{"compound": "Sc2MoC2", "space_group": "C2/c", "method": "r2SCAN", "resistivity times mean free path along worst axis [×10⁻¹⁶ Ω m²]": 21.7}